Calculated properties

Task: estimate the r²SCAN on r²SCAN+rVV10 geometries result for a C atom (bonded to 3 H and C, and to Ru of the surface) of intact adsorbed W(NtBu)2(NMe2)2 on Ru(0001) (clean surface) (adsorption density 0.63 nm⁻²) (remark: partly dissociated, with a bond stretched by over 18%; at best metastable, as a reacted form is lower).
Answer: Bader charge on C in the ground state -0.10 e, net Bader charge of the core-ionized carbon atom, core-hole charge included -1.12 e and Bader electrons gained by the adsorbate upon core-hole creation (overestimates the charge transfer) 0.56

Task: estimate the r²SCAN result for an In atom (neighbours O at 2.05, 2.09, 2.11, 2.15 and 2.24 Å; nearest metal Ga at 2.95 Å; 2.57 Å from the defect) at an O vacancy with one H 3.0 Å away (charge 0; as H on metal; the missing O was bonded to 2 In, 1 Ga and 1 Zn; the metals nearest to the vacant site are In at 1.9 Å, In at 2.0 Å, In at 2.6 Å, In at 2.9 Å and In at 3.4 Å) in a-In–Ga–Zn–O with cation ratio In:Ga:Zn = 2:3:1 (remark: a learned potential made the glass; the structure isn't a minimum in HSE06; this form is never the stable one in HSE06).
Answer: s-orbital spin population in the atom's PAW sphere 0.001 electrons, p component of the local spin magnetization in the PAW sphere -0.001 electrons and d component of the site-projected spin magnetisation (PAW sphere) 0.001 electrons

Q: What does r²SCAN give for an O atom (bonded to 1 In and 2 Ga; to 2 In and 2 Ga without the defect; 2.60 Å from the defect) at an O vacancy (charge +2; the missing O was bonded to 3 In and 1 Ga; nearest metals In at 2.1 Å, In at 2.2 Å, In at 2.6 Å, Ga at 2.6 Å and In at 3.6 Å) in amorphous In-Ga oxide (In:Ga = 3:1) (remark: such values missed their lab check; a learned potential made the glass)?
A: The ¹⁷O quadrupole coupling C_Q (eQV_zz/h) is 5.00 MHz and the ηQ is 0.87.

Task: estimate the r²SCAN result for an O atom (bonded to 1 In, 2 Ga and 1 Zn; 3.30 Å from the defect) at an O vacancy with one H 3.1 Å away (charge -1; as H on metal; the missing O was bonded to 3 Ga; the metals nearest to the vacant site are Ga at 1.6 Å, Ga at 2.3 Å, Ga at 2.6 Å, Ga at 3.0 Å and Zn at 3.2 Å) in a-In–Ga–Zn–O with cation ratio In:Ga:Zn = 1:4:1 (remark: not checked against measurements; a learned potential made the glass; it may ionize in a larger cell; metals trap two of the electrons, and in HSE06 such forms are almost never as stable as charge +1; includes a lasting rearrangement of the glass; without the cell's charged background, about 0.2 eV higher per unit of positive charge; with the core hole its sign may differ).
Answer: ΔEB(O 1s, initial state) with respect to the pristine-film O average 0.12 eV and change in the atom's initial-state O 1s binding energy on introducing the defect -0.19 eV